Simulation summary

## YbBO<sub>3</sub> (ytterbium borate) (space group R-3c), Al<sub>B</sub> center, sublattice concentration 1/8
SOGGA11 results
substitution energy: 0.6 eV

## A15 Cr<sub>3</sub>Ge, Co<sub>Ge</sub> center, sublattice concentration 1/8
HSE06 results
remark: doubtful: it includes the strain energy of another functional's geometry
substitution energy: 2.1 eV

## RuI<sub>3</sub> (ruthenium(III) iodide) (space group P6<sub>3</sub>/mcm), Fe<sub>Ru</sub> center, sublattice concentration 1/6
rVV10 results
substitution energy: -0.1 eV

## Sr<sub>3</sub>Au<sub>9</sub>Ag<sub>2</sub> (space group C2/m), Ni<sub>Au</sub> center (8-fold site), sublattice concentration 1/18
r2SCAN+rVV10 results
remark: doubtful: it includes the strain energy of another functional's geometry
substitution energy: 0.8 eV